According to BLYP, Mg₃ZnN (Pm-3m, #221) has a wavenumber of the lowest-lying optical phonon at the Brillouin zone centre (negative if imaginary) of 148.0 cm⁻¹.
At the GGA-PBE level, AsPS4 (I-4) shows a wavenumber of the lowest-lying optical phonon at the Brillouin zone centre (negative if imaginary) of 18.11 cm⁻¹.
At the MACE-MPA-0 (machine-learned potential) level, MgTeO₄ (Cmcm, #63) shows a wavenumber of the lowest-lying optical phonon at the Brillouin zone centre (negative if imaginary) of 88.96 cm⁻¹.
At the MACE-MPA-0 (machine-learned potential) level, Sn₂Pb₃Si₃ (P3m1, #156) shows a wavenumber of the lowest-lying optical phonon at the Brillouin zone centre (negative if imaginary) of 20.42 cm⁻¹.
At the PET-OMat-S (machine-learned potential) level, HfZrN₂ (P4/mmm, #123) shows a wavenumber of the lowest-lying optical phonon at the Brillouin zone centre (negative if imaginary) of 169.4 cm⁻¹.
According to LDA, rutile TiO2 (P42/mnm) has a wavenumber of the lowest-lying optical phonon at the Brillouin zone centre (negative if imaginary) of 110.4 cm⁻¹.
At the GGA-PBEsol level, CaSnO3 (R-3) (-0.5% uniaxial strain along [0001]) shows a wavenumber of the lowest-lying optical phonon at the Brillouin zone centre (negative if imaginary) of 152.3 cm⁻¹, an average electronic part of the relative permittivity of 3.893, a long-wavelength index of refraction (isotropic average) of 1.973 and an optical birefringence (extraordinary minus ordinary) of -0.095.
At the GFN1-xTB (tight binding) level, InGaP₂ (P3m1, #156) shows a wavenumber of the lowest-lying optical phonon at the Brillouin zone centre (negative if imaginary) of 54.50 cm⁻¹.
At the PET-MAD-S 1.6 (machine-learned potential) level, W2MoN3 (R3) shows a wavenumber of the lowest-lying optical phonon at the Brillouin zone centre (negative if imaginary) of 80.21 cm⁻¹.
At the PET-OMAD-S (machine-learned potential) level, cubic perovskite PbMoO₃ (at a pressure of 6 GPa) shows a wavenumber of the lowest-lying optical phonon at the Brillouin zone centre (negative if imaginary) of 56.48 cm⁻¹.
According to MACE-MPA-0 (machine-learned potential), KYHf₂Se₆ (Amm2, #38) has a wavenumber of the lowest-lying optical phonon at the Brillouin zone centre (negative if imaginary) of -51.86 cm⁻¹.
According to PBE+D3(BJ), SiSSe (P3m1, #156) (+0.75% [1-100]/[0001] shear strain) has a wavenumber of the lowest-lying optical phonon at the Brillouin zone centre (negative if imaginary) of 177.8 cm⁻¹, an average electronic part of the relative permittivity of 8.595 and a long-wavelength index of refraction (isotropic average) of 2.932.
According to PBE+D3(BJ), B1 NaBr (+1.2% isotropic strain within the (001) plane) has a wavenumber of the lowest-lying optical phonon at the Brillouin zone centre (negative if imaginary) of 132.0 cm⁻¹, an average electronic part of the relative permittivity of 2.885, a long-wavelength index of refraction (isotropic average) of 1.698 and an optical birefringence (extraordinary minus ordinary) of -0.003. Measurements on unstrained NaBr (B1, Fm-3m) find a refractive index of 1.6412 (at 589 nm). Measurements on unstrained NaBr (Fm-3m) find an electronic permittivity of 2.59.
According to PET-OMat-S (machine-learned potential), beta-WSi₂ (-2.4% isotropic strain within the (0001) plane) has a wavenumber of the lowest-lying optical phonon at the Brillouin zone centre (negative if imaginary) of 144.4 cm⁻¹.
At the GGA-PBE level, PbSnSTe (R3m) (at 1 GPa) shows a wavenumber of the lowest-lying optical phonon at the Brillouin zone centre (negative if imaginary) of 19.02 cm⁻¹.
At the MACE-MPA-0 (machine-learned potential) level, ScCu₂InO₄ (P-3m1, #164) (biaxially strained by +2% in the (0001) plane, cell otherwise fixed) shows a wavenumber of the lowest-lying optical phonon at the Brillouin zone centre (negative if imaginary) of 41.67 cm⁻¹.